At the HSE06 level, As hopping along O-Si⁴⁺-O at a Si(111)/SiO2 interface, model E (around 34: Si-O-Si 155° and 145°) at +3.7% strain with charge +1 shows a formation energy relative to the atom in crystalline Si and a host with the same charge of 2.49 eV. At the HSE06 (VASP, on relaxed structures) level, hydrogen diffusion via Si⁰–Si²⁺–O in Si(001)/SiO2 interface model A (entry 20, d(Si–Si) = 2.36 Å, ∠Si–O–Si = 139°) with charge q = +1 shows a formation energy relative to the atom in crystalline Si and a host with the same charge of -1.37 eV. According to HSE06, boron diffusion via the Si⁰–Si²⁺–O pathway at the SiO2/Si(110) interface (model E, entry 21, d(Si–Si) = 2.37 Å, ∠Si–O–Si = 134°, charge q = +1) has a formation energy relative to the atom in crystalline Si and a host with the same charge of 0.96 eV, an energy change in the hop of 0.860 eV and a migration barrier of 2.19 eV. At the HSE06 (CP2K, on relaxed structures, arrangements: 3, cutoff ry: 1200, force limit: 0.02, mesh: 1) level, Si hopping along Si⁴⁺-O-Si⁴⁺ in amorphous SiO2, model F (across 24: Si-O-Si 131°) with charge +1 shows a formation energy relative to the atom in crystalline Si and a host with the same charge of -0.35 eV.